[PBEsol] Ti2GaCuS6 (space group R3, No. 146) (remark: doubtful: the gap is so narrow that the bands may be inverted): electron effective mass m* = 0.57 mₑ
[PBEsol] SnGe2SiO8 (space group P-4, No. 81): electron effective mass m* = 0.58 mₑ
[LDA] CIN (space group R3m) (remark: doubtful): electron effective mass m* = 0.64 mₑ
[HSE06+D3(BJ)] C4Br2F6Te (space group C2/c, No. 15), on the lattice of C4Cl2F6Te: electron effective mass m* = 3.50 mₑ
[rev-vdW-DF2] NiMnCl6 (space group P-31m, No. 162) (remark: doubtful): electron effective mass m* = 2.71 mₑ
[PBEsol] Sn2Pb3O7 (space group R-3c, No. 167): electron effective mass m* = 1.24 mₑ
[rVV10] C5H12N2S (space group P21/c, No. 14), at 1 GPa (remark: doubtful): electron effective mass m* = 3.56 mₑ
[rSCAN] SnGe2Br6 (space group C2/m, No. 12): electron effective mass m* = 0.41 mₑ
[PBEsol] Zn3Cd2MgTe6 (space group Cm, No. 8), -0.75% biaxial strain in the (010) plane: electron effective mass m* = 0.09 mₑ
[HSE06] AuNaCaGeS4 (space group C2, No. 5), -3% biaxial strain in the (010) plane: electron effective mass m* = 0.51 mₑ
[HSE06] ThSeF2 (space group Pmmn, No. 59), on the lattice of ThSF2 (remark: doubtful): electron effective mass m* = 1.85 mₑ
[r2SCAN+D3(BJ)] CH7P7O4 (space group Pc, No. 7), +2% biaxial strain in the (100) plane, other dimensions held: electron effective mass m* = 2.50 mₑ
[r2SCAN+rVV10] C12H12N2Te2 (space group P-1, No. 2), at 6 GPa: electron effective mass m* = 0.69 mₑ
[r2SCAN] Al5InP6 (space group C222, No. 21), -2.25% biaxial strain in the (001) plane: electron effective mass m* = 0.34 mₑ
[HSE06+D3] Si2H8N2 (space group P21/c, No. 14), at 2 GPa: electron effective mass m* = 0.59 mₑ
[MN12-L] Be2Hg2MgS5 (space group I-4m2, No. 119): electron effective mass m* = 0.23 mₑ
[LDA] V2Sr3O8 (space group C2, No. 5) (remark: doubtful): electron effective mass m* = 1.93 mₑ
[LDA] CH4N2Se (space group P-421m, No. 113) (remark: doubtful: the result may have an error that comes from the set-up or the analysis): electron effective mass m* = 1.77 mₑ
[SOGGA11] Rb4F3Br (space group Pmmm), on the lattice of Cs4F3Br: electron effective mass m* = 0.60 mₑ
[HSE06] Na2H4InO4Cl (space group P4/nmm, No. 129): electron effective mass m* = 0.47 mₑ
[PBEsol] calcite-type NiCO3 (remark: not the ground state): electron effective mass m* = 2.50 mₑ
[LDA] BNH5Br (space group Cmc21, No. 36): electron effective mass m* = 1.00 mₑ
[r2SCAN+D3(BJ)] C4H8N2O2Se (space group P-1, No. 2), -1% biaxial strain in the (010) plane (remark: doubtful: the cell may not be fully relaxed): electron effective mass m* = 3.96 mₑ
[HLE17] COTe (space group R3m, No. 160), at 2 GPa (remark: doubtful): electron effective mass m* = 1.20 mₑ